First-principles data

Calculations on an O atom (bonded to 2 In and 1 Ga; 2.82 Å from the defect) at interstitial H (charge -1; as H on metal; nearest metals Ga at 1.9 Å, In at 1.9 Å, Ga at 3.2 Å, Ga at 3.2 Å and Ga at 3.4 Å) in amorphous InGaZnO₄ with r2SCAN meta-GGA (remark: not checked against measurements; a learned potential made the glass; usually not the lowest form at this charge; includes a lasting rearrangement of the glass; without the cell's charged background, about 0.2 eV higher per unit of positive charge; with the core hole its sign may differ) yield an initial-state ΔBE(O 1s) vs. the O mean in the defect-free film of -0.49 eV and an O 1s binding energy shift without final-state effects, relative to the same atom in the absence of the defect of -0.14 eV.